crystal; system; theory; remark; result
isolated slab with 6 metal-atom layers built from bulk P42/nmc HfO2 in the (101) orientation; indexed on a 3.6 × 3.6 × 5.2 Å cell, with 2 H2O taken up on each face, doped with 2 La for Hf and 1 O vacancy per 45 Å² cell, dopants in the second cation layer at the face with the lower vacuum level before doping; r2SCAN+rVV10; "not checked against measurements; sensitive to the arrangement of H"; "average bond-vector distortion on doping, cation layer 1 counted from the higher-vacuum-level face of the undoped film 0.04 angstrom; average bond-vector distortion on doping, cation layer 2 counted from the higher-vacuum-level face of the undoped film 0.10 angstrom; average bond-vector distortion on doping, cation layer 3 counted from the higher-vacuum-level face of the undoped film 0.24 angstrom; average bond-vector distortion on doping, cation layer 4 counted from the higher-vacuum-level face of the undoped film 0.43 angstrom; average bond-vector distortion on doping, cation layer 5 counted from the higher-vacuum-level face of the undoped film 0.65 angstrom; average bond-vector distortion on doping, cation layer 6 counted from the higher-vacuum-level face of the undoped film 0.72 angstrom"
free-standing (010) slab of polar orthorhombic (Pca21) ZrO2 with 6 cation layers; polar c axis, 2×1 cell, bare, Ge-doped with 1 Ge replacing Zr per 54 Å² cell, dopants in the second cation layer; r2SCAN+rVV10; not checked against measurements; "dopant-induced mean bond-vector change of cation layer 1 (layers counted from the face near the dopants) 0.11 angstrom; dopant-induced mean bond-vector change of cation layer 2 (layers counted from the face near the dopants) 0.18 angstrom; dopant-induced mean bond-vector change of cation layer 3 (layers counted from the face near the dopants) 0.10 angstrom; dopant-induced mean bond-vector change of cation layer 4 (layers counted from the face near the dopants) 0.03 angstrom; dopant-induced mean bond-vector change of cation layer 5 (layers counted from the face near the dopants) 0.02 angstrom; dopant-induced mean bond-vector change of cation layer 6 (layers counted from the face near the dopants) 0.01 angstrom"
slab model of the monoclinic Hf0.5Zr0.5O2 (001) surface (P21/c, free-standing, 6 cation layers); alternate Hf and Zr planes, 2×1 cell, no passivation, 1 Mg for Hf and 1 V_O per 53 Å² of cell area, dopants just beneath the outermost cation layer of the face with the lower vacuum level before doping; r2SCAN+rVV10; not checked against measurements; "average bond-vector distortion on doping, cation layer 1 counted from the higher-vacuum-level face of the undoped film 0.03 angstrom; average bond-vector distortion on doping, cation layer 2 counted from the higher-vacuum-level face of the undoped film 0.04 angstrom; average bond-vector distortion on doping, cation layer 3 counted from the higher-vacuum-level face of the undoped film 0.08 angstrom; average bond-vector distortion on doping, cation layer 4 counted from the higher-vacuum-level face of the undoped film 0.20 angstrom; average bond-vector distortion on doping, cation layer 5 counted from the higher-vacuum-level face of the undoped film 0.65 angstrom; average bond-vector distortion on doping, cation layer 6 counted from the higher-vacuum-level face of the undoped film 0.75 angstrom"
a free-standing (111) film of 6 cation layers cut from polar orthorhombic (Pca21) ZrO2; polar axis c, with 1 × (OH⁻ added on the positive face and H⁺ added on the negative face), doped with 2 Gd for Zr and 1 O vacancy per 46 Å² cell, dopants in the middle layers; r2SCAN+rVV10; "not checked against measurements; the doped film is only metastable"; "dopant-induced mean bond-vector change of cation layer 1 (layers counted from the polarization's positive face) 0.03 angstrom; dopant-induced mean bond-vector change of cation layer 2 (layers counted from the polarization's positive face) 0.14 angstrom; dopant-induced mean bond-vector change of cation layer 3 (layers counted from the polarization's positive face) 0.62 angstrom; dopant-induced mean bond-vector change of cation layer 4 (layers counted from the polarization's positive face) 0.49 angstrom; dopant-induced mean bond-vector change of cation layer 5 (layers counted from the polarization's positive face) 0.23 angstrom; dopant-induced mean bond-vector change of cation layer 6 (layers counted from the polarization's positive face) 0.10 angstrom"
free-standing α-Al2O3(0001) slab (corundum, R-3c) with 7 cation layers; clean 2×2 slab cell, 1 Y replacing Al per 78 Å² cell, dopants in the surface cation layer, indices w.r.t. the 4.8 × 4.8 × 13.0 Å cell; r2SCAN+rVV10; not checked against measurements; "dopant-induced mean bond-vector change of cation layer 1 (layers counted from the face near the dopants) 0.13 angstrom; dopant-induced mean bond-vector change of cation layer 2 (layers counted from the face near the dopants) 0.03 angstrom; dopant-induced mean bond-vector change of cation layer 3 (layers counted from the face near the dopants) 0.01 angstrom; dopant-induced mean bond-vector change of cation layer 4 (layers counted from the face near the dopants) 0.01 angstrom; dopant-induced mean bond-vector change of cation layer 5 (layers counted from the face near the dopants) 0.00 angstrom; dopant-induced mean bond-vector change of cation layer 6 (layers counted from the face near the dopants) 0.00 angstrom"
free-standing (100) slab of polar orthorhombic (Pca21) ZrO2 with 6 cation layers; beryllium substituted for zirconium in the second cation layer, 1 Be and 1 oxygen vacancy per 51 Å² (1×2) cell, bare surfaces, polar axis along c; r2SCAN+rVV10; not checked against measurements; "dopant-induced mean bond-vector change of cation layer 1 (layers counted from the face near the dopants) 0.67 angstrom; dopant-induced mean bond-vector change of cation layer 2 (layers counted from the face near the dopants) 0.59 angstrom; dopant-induced mean bond-vector change of cation layer 3 (layers counted from the face near the dopants) 0.09 angstrom; dopant-induced mean bond-vector change of cation layer 4 (layers counted from the face near the dopants) 0.03 angstrom; dopant-induced mean bond-vector change of cation layer 5 (layers counted from the face near the dopants) 0.01 angstrom; dopant-induced mean bond-vector change of cation layer 6 (layers counted from the face near the dopants) 0.01 angstrom"
free-standing (001) slab of polar orthorhombic (Pca21) HfO2 with 6 cation layers; polarization along c, 1×2 surface cell, positive and negative polar surfaces bearing 2 OH⁻ and 2 H⁺ respectively, Lu-doped (2 on Hf sites, with 1 O vacancy, per 52 Å² cell), dopants in the surface cation layer on the positive side; r2SCAN+rVV10; "not checked against measurements; includes a lasting rearrangement of the host"; "dopant-induced mean bond-vector change of cation layer 1 (layers counted from the polarization's positive face) 0.54 angstrom; dopant-induced mean bond-vector change of cation layer 2 (layers counted from the polarization's positive face) 0.18 angstrom; dopant-induced mean bond-vector change of cation layer 3 (layers counted from the polarization's positive face) 0.05 angstrom; dopant-induced mean bond-vector change of cation layer 4 (layers counted from the polarization's positive face) 0.02 angstrom; dopant-induced mean bond-vector change of cation layer 5 (layers counted from the polarization's positive face) 0.01 angstrom; dopant-induced mean bond-vector change of cation layer 6 (layers counted from the polarization's positive face) 0.01 angstrom"
slab model of the monoclinic ZrO2 (111) surface (P21/c, free-standing, 6 cation layers); bare, doped with 1 Al for Zr and 1 interstitial H per 49 Å² cell, dopants in the middle layers; r2SCAN+rVV10; not checked against measurements; "dopant-induced mean bond-vector change of cation layer 1 (counted from each surface and averaged over both faces) 0.03 angstrom; dopant-induced mean bond-vector change of cation layer 2 (counted from each surface and averaged over both faces) 0.06 angstrom; dopant-induced mean bond-vector change of cation layer 3 (counted from each surface and averaged over both faces) 0.20 angstrom"
free-standing (010) slab of polar orthorhombic (Pca21) HfO2 with 6 cation layers; polar axis c, 2×1 cell, bare, doped with 2 Al for Hf and 1 O vacancy per 53 Å² cell, dopants in the outermost cation layer at the face with the higher vacuum level before doping; r2SCAN+rVV10; not checked against measurements; "average bond-vector distortion on doping, cation layer 1 counted from the higher-vacuum-level face of the undoped film 0.53 angstrom; average bond-vector distortion on doping, cation layer 2 counted from the higher-vacuum-level face of the undoped film 0.19 angstrom; average bond-vector distortion on doping, cation layer 3 counted from the higher-vacuum-level face of the undoped film 0.06 angstrom; average bond-vector distortion on doping, cation layer 4 counted from the higher-vacuum-level face of the undoped film 0.02 angstrom; average bond-vector distortion on doping, cation layer 5 counted from the higher-vacuum-level face of the undoped film 0.01 angstrom; average bond-vector distortion on doping, cation layer 6 counted from the higher-vacuum-level face of the undoped film 0.01 angstrom"
free-standing (001) slab of polar orthorhombic (Pca21) Hf0.5Zr0.5O2 with 6 cation layers; polar axis c, Hf and Zr in alternate planes, 1×2 cell, with 2 × (OH⁻ added on the positive face and H⁺ added on the negative face), doped with 1 Ce for Hf per 53 Å² cell, dopants in the outermost cation layer at the polarization's negative face; r2SCAN+rVV10; not checked against measurements; "dopant-induced mean bond-vector change of cation layer 1 (layers counted from the polarization's positive face) 0.01 angstrom; dopant-induced mean bond-vector change of cation layer 2 (layers counted from the polarization's positive face) 0.01 angstrom; dopant-induced mean bond-vector change of cation layer 3 (layers counted from the polarization's positive face) 0.02 angstrom; dopant-induced mean bond-vector change of cation layer 4 (layers counted from the polarization's positive face) 0.04 angstrom; dopant-induced mean bond-vector change of cation layer 5 (layers counted from the polarization's positive face) 0.20 angstrom; dopant-induced mean bond-vector change of cation layer 6 (layers counted from the polarization's positive face) 0.34 angstrom"
a free-standing (001) film of 6 cation layers cut from monoclinic (P21/c) Hf0.5Zr0.5O2; Hf and Zr in alternate planes, 2×1 cell, bare, doped with 1 Ba for Hf and 1 O vacancy per 53 Å² cell, dopants in the outermost cation layer at the face with the lower vacuum level before doping; r2SCAN+rVV10; "not checked against measurements; includes a lasting rearrangement of the host"; "average bond-vector distortion on doping, cation layer 1 counted from the higher-vacuum-level face of the undoped film 0.01 angstrom; average bond-vector distortion on doping, cation layer 2 counted from the higher-vacuum-level face of the undoped film 0.02 angstrom; average bond-vector distortion on doping, cation layer 3 counted from the higher-vacuum-level face of the undoped film 0.03 angstrom; average bond-vector distortion on doping, cation layer 4 counted from the higher-vacuum-level face of the undoped film 0.06 angstrom; average bond-vector distortion on doping, cation layer 5 counted from the higher-vacuum-level face of the undoped film 0.18 angstrom; average bond-vector distortion on doping, cation layer 6 counted from the higher-vacuum-level face of the undoped film 0.73 angstrom"
a free-standing (10-10) film of 6 cation layers cut from wurtzite (P63mc) AlN; 3×2 cell, bare, doped with 1 Y for Al per 92 Å² cell, dopants in the second cation layer; r2SCAN+rVV10; not checked against measurements; "dopant-induced mean bond-vector change of cation layer 1 (layers counted from the face near the dopants) 0.11 angstrom; dopant-induced mean bond-vector change of cation layer 2 (layers counted from the face near the dopants) 0.09 angstrom; dopant-induced mean bond-vector change of cation layer 3 (layers counted from the face near the dopants) 0.02 angstrom; dopant-induced mean bond-vector change of cation layer 4 (layers counted from the face near the dopants) 0.01 angstrom; dopant-induced mean bond-vector change of cation layer 5 (layers counted from the face near the dopants) 0.00 angstrom; dopant-induced mean bond-vector change of cation layer 6 (layers counted from the face near the dopants) 0.00 angstrom"
isolated slab with 6 metal-atom layers built from bulk P42/nmc Hf0.5Zr0.5O2 in the (101) orientation; indexed on a 3.6 × 3.6 × 5.2 Å cell, Hf and Zr in alternate planes, bare, doped with 1 La for Hf and 1 F for O per 45 Å² cell, dopants in the second cation layer; r2SCAN+rVV10; "not checked against measurements; includes a move of the F to the surface"; "dopant-induced mean bond-vector change of cation layer 1 (layers counted from the face near the dopants) 0.45 angstrom; dopant-induced mean bond-vector change of cation layer 2 (layers counted from the face near the dopants) 0.40 angstrom; dopant-induced mean bond-vector change of cation layer 3 (layers counted from the face near the dopants) 0.13 angstrom; dopant-induced mean bond-vector change of cation layer 4 (layers counted from the face near the dopants) 0.06 angstrom; dopant-induced mean bond-vector change of cation layer 5 (layers counted from the face near the dopants) 0.03 angstrom; dopant-induced mean bond-vector change of cation layer 6 (layers counted from the face near the dopants) 0.03 angstrom"